DFT results

Q: What does DFT-r2SCAN give for LiMgAg$_3$ (space group No. 11)?
A: The DFT-r2SCAN OOH adsorption energy is 2.13 eV.

Q: What does DFT-r2SCAN give for CuGe2As3 (space group Cc)?
A: The DFT-r2SCAN OOH adsorption energy is 2.96 eV.

Q: What does DFT-r2SCAN give for the (0001) surface of ZrCl (space group R-3m)?
A: The DFT-r2SCAN OOH adsorption energy is 5.353 eV.

Task: estimate the DFT-r2SCAN result for Cu2GeTe2Se (space group Imm2) (remark: +3.23 eV on another face).
Answer: DFT-r2SCAN OOH adsorption energy 4.05 eV

Q: What does DFT-r2SCAN give for a (0001)-oriented surface of SrAg$_5$ (space group No. 191)?
A: The DFT-r2SCAN OOH adsorption energy is 2.58 eV.

Task: estimate the DFT-r2SCAN result for a (100)-oriented surface of Cu$_2$SiTe$_2$Se (space group No. 44).
Answer: DFT-r2SCAN OOH adsorption energy 2.62 eV

Task: estimate the DFT-r2SCAN result for SrSc2Pt3 (space group Pnma) (slab: large) (remark: +1.35 eV on another face).
Answer: DFT-r2SCAN OOH adsorption energy 1.58 eV

Task: estimate the DFT-r2SCAN result for a (301)-oriented surface of Pd$_6$CuZn$_2$ (space group No. 136) (slab: large).
Answer: DFT-r2SCAN OOH adsorption energy 3.575 eV